Calculated properties

formula; space group; system; functional; hole mass (harmonic mean over directions) [m_e]; energy relative to the unstrained cell [meV/atom]; mean in-plane stress, positive in tension [GPa]
MgCdZn2O4; Cm; +2% biaxial strain in the (001) plane, other dimensions held; DFT (PBE); 0.561; 6.766; 4.551